First-principles data

| crystal | symmetry | method | interband ε2 (3 eV) | interband ε2 (5 eV) |
|---|---|---|---|---|
| tetragonal LaCu2GaGe | P4/nmm, no. 129 | r2SCAN | 12 | 8.1 |